First-principles data

trigonal SnV₂O₆ (P3̄1m), (112̄0) facet, thickness t = 9.7 Å by HSE -> electron affinity (EA) 5.05 eV
orthorhombic VCdO₃ (Pnma), (100) facet, thickness t = 7.1 Å by PBEsol+DMFT -> maximum long-time d-shell magnetic moment in the paramagnetic phase 0.985 Bohr magnetons, largest instantaneous d-electron local moment 1.575 Bohr magnetons